Relaxed structures from a DFT study of an O vacancy near the interface of HfO2/SiO2 on Si(001)

They can include metastable forms and reference structures, such as a clean host or a free molecule. Learned potentials proposed many of the starting structures, and made any amorphous part.

A periodic cell (H8Hf66O259Si244, charge +1, net moment 1 μB), relaxed in HSE06:
577
Lattice="10.8885 10.8885 0 -10.8885 10.8885 0 1.0762 -0.3654 37.9438" pbc="T T T"
O -2.569 8.109 0.202
O -8.031 13.618 0.234
O 2.853 13.618 0.153
O -2.568 19.004 0.205
Si -1.438 9.274 0.269
Si 4.039 14.73 0.295
Si -1.418 20.149 0.27
Si 1.997 7.053 0.402
Si -6.803 9.379 0.432
Si 4.099 9.388 0.441
Si 1.597 12.617 0.426
Si 1.996 17.928 0.393
Si 1.595 1.735 0.47
Si -3.689 6.974 0.504
Si -6.869 14.74 0.452
Si -3.686 17.865 0.5
Si -1.713 3.572 0.636
Si -3.447 12.713 0.569
Si 7.513 12.679 0.591
Si -1.739 14.461 0.616
Si 0.231 8.156 1.556
Si -8.067 10.932 1.643
Si 2.823 10.944 1.632
Si 0.238 19.027 1.562
Si -5.265 8.19 1.748
Si -2.448 10.919 1.684
Si 8.484 10.897 1.724
Si 5.672 13.659 1.668
Si 3.027 16.339 1.725
Si -2.585 5.388 1.81
Si 2.988 5.48 1.794
Si 5.63 8.191 1.754
Si -5.223 13.665 1.762
Si 0.084 13.651 1.844
Si -2.592 16.273 1.811
Si 0.088 2.765 1.888
Si -1.112 6.798 3.004
Si -9.369 9.526 3.014
Si 1.517 9.54 3.005
Si -3.87 9.576 3.042
Si -6.636 12.247 3.024
Si 4.265 12.265 2.987
Si -1.112 17.678 3.005
Si 1.53 4.161 3.115
Si -6.553 6.797 3.13
Si 7.029 9.568 3.053
Si 1.547 15.041 3.064
Si -1.116 1.287 3.21
Si -3.971 4.106 3.163
Si 4.334 6.821 3.156
Si -1.133 12.183 3.172
Si -3.96 15.013 3.204
Si -2.551 2.708 4.444
Si -7.983 8.184 4.392
Si -2.498 8.171 4.367
Si 2.9 8.207 4.401
Si -5.266 10.903 4.405
Si 5.624 10.914 4.388
Si -7.977 13.626 4.403
Si 2.916 13.627 4.377
Si 0.207 16.373 4.442
Si -2.492 19.052 4.377
Si -5.254 5.465 4.538
Si 0.187 5.498 4.466
Si -10.64 10.833 4.506
Si 0.232 10.844 4.484
Si -2.539 13.599 4.45
Si 5.631 5.482 4.561
Si -1.176 4.092 5.785
Si 4.241 4.084 5.813
Si -3.842 6.837 5.801
Si 7.05 6.845 5.818
Si 1.557 6.853 5.787
Si -6.613 9.534 5.772
Si -1.165 9.501 5.791
Si 4.276 9.553 5.77
Si -9.297 12.257 5.802
Si -3.914 12.253 5.784
Si 1.588 12.261 5.78
Si 6.97 12.252 5.783
Si -1.157 14.98 5.781
Si 4.239 14.969 5.8
Si 1.559 17.73 5.781
Si -1.162 20.384 5.8
Si 0.199 2.73 7.137
Si 2.898 5.477 7.138
Si -5.236 8.186 7.142
Si 5.651 8.2 7.143
Si -2.533 10.888 7.113
Si 8.353 10.887 7.113
Si -5.259 13.619 7.141
Si 0.209 13.618 7.135
Si 5.624 13.619 7.137
Si 2.902 16.36 7.134
Si -2.512 5.453 7.167
Si 0.194 8.166 7.164
Si -7.945 10.904 7.165
Si 2.937 10.914 7.158
Si -2.502 16.339 7.166
Si 0.199 19.045 7.165
Si -1.185 1.363 8.474
Si -3.905 4.085 8.494
Si 1.55 4.118 8.487
Si -6.604 6.807 8.49
Si -1.155 6.811 8.532
Si 4.285 6.814 8.489
Si -9.327 9.527 8.497
Si -3.869 9.548 8.497
Si 1.56 9.534 8.495
Si 7.018 9.553 8.502
Si -6.582 12.268 8.522
Si -1.18 12.252 8.472
Si 4.301 12.272 8.52
Si -3.897 14.973 8.495
Si 1.554 15.005 8.489
Si -1.152 17.697 8.536
Si 2.945 2.788 9.829
Si 0.16 10.872 9.825
Si 11.047 10.869 9.822
Si -2.548 13.598 9.849
Si 8.335 13.599 9.848
Si 2.945 13.677 9.835
Si -5.252 5.447 9.86
Si 0.2 5.447 9.879
Si 5.639 5.45 9.855
Si -7.945 8.181 9.854
Si -2.53 8.181 9.873
Si 2.942 8.186 9.853
Si 8.358 8.181 9.872
Si -5.201 10.914 9.864
Si 5.683 10.918 9.865
Si 0.204 16.333 9.881
Si 1.554 1.381 11.06
Si 1.555 12.27 11.065
Si -1.213 4.089 11.182
Si -3.909 6.821 11.209
Si 1.576 6.826 11.21
Si 6.979 6.822 11.209
Si -6.539 9.535 11.188
Si 4.347 9.537 11.19
Si -1.21 14.976 11.186
Si 1.578 17.711 11.212
Si 4.307 4.108 11.261
Si -1.191 9.542 11.258
Si 9.696 9.541 11.257
Si -3.869 12.249 11.279
Si 7.016 12.251 11.28
Si 4.307 14.996 11.267
Si 0.164 2.657 12.414
Si -7.927 10.977 12.386
Si 2.96 10.976 12.392
Si 0.167 13.546 12.42
Si -2.557 5.469 12.558
Si 2.957 5.521 12.594
Si -5.213 8.184 12.623
Si 0.212 8.178 12.569
Si 5.674 8.184 12.624
Si -5.22 13.621 12.645
Si 5.668 13.621 12.65
Si -2.556 16.359 12.557
Si 2.957 16.408 12.598
Si 0.212 19.066 12.567
Si -2.565 10.853 12.689
Si 8.321 10.853 12.688
Si 1.519 4.046 13.686
Si -9.225 9.609 13.725
Si 1.661 9.608 13.733
Si 1.522 14.934 13.694
Si -1.167 6.821 13.916
Si -6.617 12.205 13.913
Si -1.107 12.214 13.912
Si 4.272 12.204 13.917
Si 9.78 12.215 13.909
Si -1.166 17.71 13.916
Si -6.641 6.923 14.035
Si 4.244 6.925 14.037
Si -3.882 15.018 14.002
Si 7.008 15.018 14.004
Si -3.892 9.484 14.14
Si 6.996 9.484 14.141
Si 2.611 2.523 15.042
Si 0.037 5.183 15.046
Si 2.614 13.41 15.049
Si 0.037 16.073 15.049
Si 0.558 0.192 15.141
Si 0.557 11.08 15.149
Si -2.168 2.976 15.162
Si -7.614 8.777 15.195
Si 3.274 8.78 15.204
Si -5.8 10.406 15.216
Si 5.09 10.405 15.22
Si -2.169 13.866 15.159
Si -5.035 5.77 15.295
Si 5.851 5.77 15.294
Si -2.656 7.85 15.451
Si 8.233 7.849 15.452
O 1.556 1.402 15.591
O 1.556 12.29 15.594
O -1.055 4.088 15.653
O -1.058 14.979 15.653
O -3.834 6.77 15.761
O 7.055 6.768 15.756
H 0.824 5.806 16.133
H 0.82 16.696 16.138
O 3.041 3.348 16.376
O 3.045 14.225 16.388
O -2.731 13.097 16.488
O 8.156 13.099 16.492
O 0.312 21.139 16.539
O 0.315 10.257 16.552
H -5.525 10.832 16.618
H 5.367 10.832 16.622
O 5.127 5.393 16.704
O 2.493 8.661 16.675
O 5.127 16.276 16.703
O 2.488 19.537 16.663
O -1.985 8.107 16.94
O -1.988 18.99 16.944
Si 1.287 9.371 17.516
Si 1.284 20.251 17.502
Si 2.579 3.402 17.92
Si 2.58 14.284 17.931
O -4.428 14.423 17.917
O 6.458 14.42 17.924
O -0.857 5.934 17.98
Si -3.031 13.611 17.986
Si 7.857 13.612 17.991
O -0.856 16.818 17.985
O 1.061 4 18.058
Si 5.307 4.645 18.109
O 1.06 14.882 18.06
Si 5.305 15.532 18.11
Si -1.1 7.523 18.175
O 0.336 8.261 18.209
Si -1.101 18.407 18.177
O 0.335 19.147 18.204
O -1.675 3.494 18.474
O -8.23 12.803 18.525
O 2.662 12.803 18.548
O -1.675 14.378 18.475
O 3.815 4.218 18.612
Si -0.395 4.511 18.618
O 3.814 15.108 18.616
Si -0.395 15.393 18.621
O -8.922 10.266 18.66
O 1.963 10.27 18.682
O -3.404 12.38 18.939
O 7.491 12.383 18.949
O -4.958 5.577 19.282
O 5.935 5.573 19.284
Si -8.831 11.661 19.469
Si 2.061 11.663 19.497
O -1.866 7.762 19.619
O -1.861 18.647 19.623
O 0.558 1.276 19.857
O 0.56 12.172 19.878
O -4.216 10.079 19.963
O 6.675 10.079 19.965
O -0.181 4.742 20.194
Si -3.348 11.438 20.229
Si 7.543 11.436 20.237
O -0.179 15.623 20.198
O -1.76 11.144 20.451
O 9.133 11.135 20.452
Si -4.517 5.193 20.79
O -7.958 11.496 20.816
O 2.929 11.499 20.846
Si -4.512 16.078 20.792
Si -0.488 1.031 21.033
Si -0.496 11.926 21.045
O -3.076 4.544 21.083
O -3.071 15.432 21.09
Si -1.692 7.991 21.214
Si -1.69 18.878 21.218
Hf -4.888 8.8 21.276
Hf 6.001 8.797 21.276
O -5.613 15.05 21.427
O 5.273 15.056 21.433
O -4.526 6.662 21.499
O 6.364 6.658 21.502
O -0.54 8.951 21.627
O -3.82 12.112 21.613
O 7.078 12.105 21.624
O -0.542 19.841 21.634
O 3.255 5.777 21.667
O 3.247 16.663 21.671
Hf -1.182 4.467 21.798
Hf -1.174 15.36 21.806
O -0.848 2.413 21.882
O -6.725 8.243 21.908
O 4.159 8.246 21.891
O -0.861 13.305 21.897
O 7.846 8.55 22.032
O -3.044 8.556 22.029
O 2.834 3.173 22.146
O -1.574 6.576 22.059
O 1.563 7.722 22.148
O -1.569 17.464 22.067
O 1.57 18.622 22.14
Si 3.885 4.381 22.179
O 2.846 14.056 22.172
Si 3.886 15.273 22.192
O 0.192 0.291 22.309
O 0.169 11.18 22.323
Si 3.021 7.205 22.368
Si 3.021 18.089 22.375
O -5.486 10.273 22.551
O 5.434 10.258 22.566
Hf -7.76 11.936 22.714
Hf 3.133 11.94 22.752
O 0.385 4.821 23.123
Hf 0.707 9.254 23.121
O 0.385 15.7 23.144
Hf 0.706 20.136 23.126
Hf -3.315 6.626 23.309
O -8.283 9.991 23.294
O 2.607 9.979 23.276
Hf -3.315 17.518 23.312
Hf -4.33 11.75 23.486
Hf 6.587 11.742 23.508
O -6.025 12.834 23.537
O 4.891 12.824 23.563
O 1.602 1.827 23.715
O 1.589 12.721 23.717
O 3.843 4.599 23.839
O -4.414 5.004 23.836
O 3.846 15.499 23.848
O -4.425 15.894 23.832
Hf -0.444 1.55 23.919
O -2.03 4.862 23.935
Hf -0.448 12.448 23.936
O -2.04 15.751 23.946
O 3.351 7.218 24.042
O 5.883 7.606 24.049
O -2.493 12.862 24.012
O 8.416 12.875 23.996
O 3.344 18.106 24.047
Hf 1.839 3.846 24.136
O -5.007 7.596 24.053
Hf -6.432 9.195 24.115
Hf 4.455 9.204 24.114
Hf 1.846 14.73 24.167
O 0.573 18.719 24.648
Hf -0.459 6.04 24.701
O 0.572 7.847 24.656
O -0.223 10.633 24.724
O 10.634 10.622 24.718
Hf -0.468 16.926 24.721
O -2.159 7.421 24.772
O -4.597 10.129 24.83
O -2.167 18.328 24.775
O 6.228 10.162 24.886
Hf 5.041 5.926 24.985
Hf -3.393 14.494 25.006
Hf 7.512 14.498 25.016
Hf 5.048 16.804 24.998
O -7.09 11.197 25.1
O 3.724 11.222 25.079
O 0.108 3.077 25.231
O 0.124 13.959 25.256
O 1.38 5.497 25.427
O -4.354 12.55 25.519
O 6.583 12.574 25.516
O 1.372 16.377 25.451
Hf -6.381 13.106 25.67
Hf 4.544 13.082 25.691
O 2.691 3.032 25.868
O 2.722 13.906 25.886
O 5.595 14.899 25.946
Hf 2.158 7.33 25.989
O -7.174 8.773 26.02
O 3.722 8.777 26.019
O -5.31 14.896 25.95
Hf 2.162 18.207 25.995
O -4.182 6.279 26.349
O 6.691 6.277 26.333
O 3.752 6.032 26.502
O -2.198 9.714 26.479
O 8.615 9.777 26.511
O 3.755 16.912 26.508
O -1.083 5.992 26.595
Hf -3.929 10.61 26.648
O -1.107 16.89 26.601
Hf 6.834 10.661 26.743
O 1.454 0.782 26.814
Hf -2.544 7.54 26.775
Hf 8.297 7.589 26.768
Hf -0.298 10.445 26.776
Hf 10.531 10.435 26.773
O 1.278 20.016 26.848
O -2.891 3.764 26.916
O 1.309 9.133 26.871
Hf -7.872 10.48 26.892
Hf 3.055 10.472 26.917
O 1.49 11.673 26.869
O -2.9 14.643 26.895
O -0.94 1.467 27.045
O -0.949 12.345 27.023
Hf 0.941 2.725 27.108
Hf 0.963 13.611 27.149
O 4.714 11.804 27.348
O -6.369 11.954 27.428
O -4.374 8.886 27.55
O 6.508 8.847 27.562
Hf -4.36 4.931 27.911
Hf -4.375 15.818 27.899
O 1.947 6.924 28.049
O -0.889 7.91 28.036
O -0.916 18.828 28.006
O -3.623 11.997 28.124
O 1.952 17.797 28.057
O -0.473 3.906 28.209
O 7.277 12.037 28.183
O -0.494 14.808 28.197
O 2.234 3.841 28.282
O 2.256 14.682 28.317
Hf -1.987 13.4 28.357
Hf 8.883 13.393 28.374
Hf 3.392 5.527 28.482
O -5.991 14.605 28.529
O 4.929 14.602 28.503
Hf 3.396 16.367 28.499
O -2.864 17.066 28.546
O -2.832 6.166 28.559
Hf -0.932 16.758 28.735
Hf -0.897 5.857 28.761
O -5.663 6.444 28.839
O 5.224 6.433 28.85
O -8.13 9.719 28.838
O 2.8 9.717 28.886
O -0.252 10.329 28.858
O 10.642 10.325 28.874
Hf 0.841 19.389 28.947
Hf 0.847 8.517 28.982
Hf -5.255 12.747 29.062
Hf 5.611 12.779 29.212
O 1.027 1.844 29.36
Hf -5.149 8.392 29.363
Hf 5.79 8.371 29.402
O 0.924 12.764 29.36
O -3.578 14.345 29.358
O 7.328 14.355 29.424
O -5.632 10.518 29.639
O 5.423 10.513 29.661
O 3.741 12.41 29.894
O 0.209 6.938 30.119
O 0.175 17.837 30.099
Hf 2.297 3.118 30.164
O -1.626 12.745 30.243
Hf 2.362 13.867 30.201
O -7.065 12.536 30.295
O 9.341 12.771 30.255
O 2.82 5.181 30.359
O 7.412 8.241 30.366
O -3.551 8.294 30.366
O 2.899 16.006 30.378
Hf 3.624 10.387 30.537
Hf -7.406 10.241 30.573
Hf 0.009 11.373 30.584
Hf 10.916 11.374 30.575
O -1.291 4.645 30.769
O -1.35 15.535 30.768
O -6.513 8.475 30.904
O 4.452 8.516 30.925
O 0.906 9.366 30.886
O 1.051 20.225 30.857
O -4.896 13.198 31.12
O 5.882 13.38 31.252
Hf -2.94 14.105 31.383
Hf 7.965 14.131 31.406
O 1.95 11.743 31.599
O 1.923 0.758 31.683
O 1.107 3.684 31.704
O 1.075 14.583 31.659
Si -6.351 13.09 31.755
Si -3.172 8.435 31.932
Si 7.75 8.391 31.937
O 3.657 3.482 32.013
Si -0.266 4.511 32.001
Si -0.291 15.395 31.972
O -3.774 4.921 32.089
O -1.711 7.86 32.145
Hf 0.281 7.873 32.148
O 3.532 14.277 32.055
O -3.893 15.702 32.136
Hf 0.319 18.757 32.14
O 9.894 10.917 32.236
O -1.673 18.728 32.173
O 2.44 7.235 32.28
O -1.001 10.994 32.287
O 2.436 18.092 32.295
O 7.479 9.919 32.366
O -3.408 9.969 32.357
Hf 2.603 5.228 32.503
Si 4.848 13.482 32.512
Hf 2.535 16.067 32.468
O 0.399 5.829 32.624
O 7.875 12.572 32.599
O 0.38 16.715 32.599
O 6.546 7.543 32.724
O -4.363 7.588 32.744
O 3.203 9.849 32.71
O -3.014 12.632 32.658
O -7.664 9.79 32.804
Si 8.444 11.109 32.928
O -6.661 11.994 32.873
O 4.257 12.001 32.856
O 4.733 5.961 32.994
Hf -6.792 7.919 33.026
Hf 4.083 7.993 32.992
Si -2.461 11.158 32.959
Si 2.74 11.375 32.995
O 4.77 16.822 32.962
O -1.079 3.607 33.102
Si -4.471 5.936 33.098
Si 6.387 5.916 33.113
Si -8.164 11.302 33.069
O -1.071 14.504 33.102
O 0.283 8.722 33.933
O 5.455 14.178 33.851
O 0.316 19.612 33.926
O 1.922 11.69 34.309
O 1.974 0.805 34.394
O 2.438 5.25 34.441
O 2.457 16.09 34.426
O -3.678 5.847 34.512
O -3.668 16.72 34.508
O -2.663 11.019 34.579
O 8.321 10.968 34.552
Si -0.881 3.453 34.767
O 3.436 7.648 34.838
Si -0.841 14.362 34.758
O 3.456 18.477 34.858
O 0.642 2.908 35.104
O 0.68 13.81 35.1
O -1.626 7.469 35.249
O -1.617 18.369 35.237
O -1.243 4.923 35.312
O -4.669 12.739 35.302
O -2.007 13.416 35.287
O 3.522 13.395 35.333
O 8.811 13.405 35.263
O -1.214 15.832 35.3
O 3.489 2.658 35.364
Si -0.14 8.157 35.377
Si 5.142 13.661 35.385
Si -5.791 13.949 35.449
Si -0.12 19.035 35.364
Si 1.989 2.011 35.496
Si -2.395 6.068 35.497
Si 2.452 6.496 35.472
Si -3.11 12.255 35.528
O 6.236 12.443 35.508
Si 1.984 12.844 35.46
Si -2.379 16.962 35.487
Si 2.452 17.328 35.462
Si 7.849 12.131 35.571
O 0.949 7.025 35.743
O 0.951 17.878 35.707
O -0.104 9.236 36.615
O 5.457 14.659 36.632
O -0.068 20.099 36.616
O -5.429 14.741 36.83
O 1.897 1.305 36.944
O 2.866 5.913 36.927
O 1.885 12.137 36.909
O 2.846 16.768 36.931
O -3.031 6.005 36.984
O -3.013 16.901 36.974
O 8.178 11.682 37.071
O -2.94 11.814 37.062
H -0.157 3.619 37.246
H -5.089 9.59 37.161
H 5.814 9.59 37.167
H -0.189 14.53 37.232
O -6.812 7.884 37.899
O 4.092 7.888 37.919
